Simulation summary

formula  case  functional  remark  result
polar o-ZrO2 with 3.12% of the cations replaced by Ca and 1.56% of the O sites left vacant as compensation  ε_biax = -2%, (001) film, one Zr31CaO63 SQS, monodomain, axes: 1 long, 3 along P (P = 0 in fluorite)  r²SCAN+rVV10  not checked against measurements  elastic tensor component C11 423 GPa; elastic tensor component C22 376 GPa; elastic tensor component C33 399 GPa; elastic tensor component C23 144 GPa; elastic tensor component C13 138 GPa; elastic tensor component C12 195 GPa
Si3N4 capped with SiO2  N atom (bonded to 3 Si at 1.71 to 1.78 Å; 3.4 Å from the defect's centre; 3.7 Å into the amorphous Si3N4 from the interface) at an N vacancy (charge -3; 5.8 Å into the amorphous Si3N4 from the interface) in a stack  PBEsol ΔSCF on HSE06 geometries  atoms' shifts narrowly missed their lab check; one small model of the interface; atoms move off their sites  N 1s binding energy shift arising from final-state effects, relative to the average line inside the amorphous Si3N4 in the absence of the defect -0.05 eV
TaCl5 + SiH2Cl2 → Ta(SiHCl2)Cl4 + HCl (silylation, gas phase)  -  r²SCAN-D4//ωB97X-D3(BJ)  not checked against measurements  H(products) − H(reactants) at 298 K 123.8 kJ/mol
H-covered 4H-SiC(000-1) with bilayer steps  band of the Si-H stretch of SiH bonded to three C (2 modes per cell) at the reacting site before the step H* + H* → H2(g) (at two neighbouring atoms of a step's edge (Si-H and Si-H); with very narrow terraces), 2.6 nm² cell  r²SCAN+rVV10  -  ω_harm (intensity-weighted mean) 2137 cm⁻¹; Morse-corrected vibrational frequency 2057 cm⁻¹; harmonic frequency ω of the deuterated analog (D for H) 1537 cm⁻¹